Calculated properties

Calculations on a Nᵢ center in MgZn₃Se₄ in P4̄3m, cubic (chemically ordered alloy, elemental reservoirs (Δμ_i = 0 for all species)) with HSE (remark: a lower state may be missing; not checked against measurements) yield a formation energy for E_F in the middle of the band gap of 3.62 eV, a most stable charge state with the Fermi level at midgap of 0.00 e, a charge-state +1 formation energy (E_F at the VB maximum) of 2.88 eV, a charge-state 0 formation energy (E_F at the VB maximum) of 3.62 eV and a charge-state -1 formation energy (E_F at the VB maximum) of 5.39 eV.

With HSE, we obtain for a Zn_In center in InAlP₂ in P4̄m2, tetragonal (Δμ_i = 0 for all elements, relative to the elemental phases) (remark: not checked against measurements) a formation energy for E_F in the middle of the band gap of 0.11 eV, a most stable charge state with the Fermi level at midgap of -1 e, a charge-state 0 formation energy (E_F at the VB maximum) of 1.01 eV and a charge-state -1 formation energy (E_F at the VB maximum) of 1.25 eV.